1. (100) tantalum tetratelluride surface (P4/mcc, no. 124), 13.0 Å thick film: optB88-vdW (remark: doubtful: it includes the strain energy of another functional's geometry) surface energy σ 0.17 J/m^2
2. (11-20) PbSnTe2 surface (R-3m, no. 166), 4.6 Å thick film: DFT (PBE) surface energy σ 0.16 J/m^2
3. (001) palladium surface (Fd-3m, no. 227), 6.6 Å thick film: EAM (force field) surface energy σ 1.67 J/m^2; vs expt.: Pd (fcc, Fm-3m): mean surface energy 2.1 J/m²
4. (010) AlB2N3 surface (Cc, no. 9), 8.0 Å thick film: DFT (r2SCAN) surface energy σ 2.42 J/m^2
5. (001) monoclinic Cr3S4 surface, 5.4 Å thick film: DFT (PBE) surface energy σ 1.01 J/m^2
6. (100) Ag2NiSn surface (P4/nmm, no. 129), 8.3 Å thick film: DFT (r2SCAN) (remark: doubtful: it includes the strain energy of another functional's geometry) surface energy σ 0.96 J/m^2
7. (100) LiFeP surface (P4/nmm, no. 129), 5.5 Å thick film: DFT (PBE) (remark: doubtful) surface energy σ 1.65 J/m^2
8. (110) ordered Hf0.5Zr0.5C surface (P4/mmm, no. 123), 4.6 Å thick film: PET-OMAD-S (machine-learned potential) surface energy σ 1.84 J/m^2
9. (010) ordered Sn0.5Ge0.5O2 surface (Cmmm, no. 65), 10.0 Å thick film: vdW-DF2 (remark: doubtful: it includes the strain energy of another functional's geometry) surface energy σ 1.04 J/m^2
10. NaGa4 (I4/mmm), (100) surface, 6.3 Å film: PET-OMAD-S (machine-learned potential) surface energy σ 0.60 J/m^2
11. (100) MnFeNi2 surface (I-4m2, no. 119), 3.5 Å thick film: DFT (PBEsol) (remark: not the ground state) surface energy σ 2.47 J/m^2
12. (100) Nb2WMo2 surface (C2/m, no. 12), 6.5 Å thick film: revPBE (remark: doubtful: it includes the strain energy of another functional's geometry) surface energy σ 2.77 J/m^2
13. (10-10) NiAs-type magnesium telluride surface, 18.3 Å thick film: DFT (PBE) surface energy σ 0.41 J/m^2
14. (010) M'-type yttrium tantalate surface, 11.1 Å thick film: DFT (PBE) surface energy σ 0.58 J/m^2
15. (100) t-zirconia surface, 7.2 Å thick film: DFT (PBE) (remark: doubtful: it includes the strain energy of another functional's geometry) surface energy σ 0.98 J/m^2; vs expt.: ZrO2 (tetragonal, P42/nmc): mean surface energy 0.9 J/m² (nanostructure, surface enthalpy, nanocrystalline samples, area from XRD crystallite size, oxide melt solution calorimetry)
16. AlN (F-43m), (110) surface, 9.3 Å film: DFT (r2SCAN) (remark: doubtful: it includes the strain energy of another functional's geometry) surface energy σ 2.51 J/m^2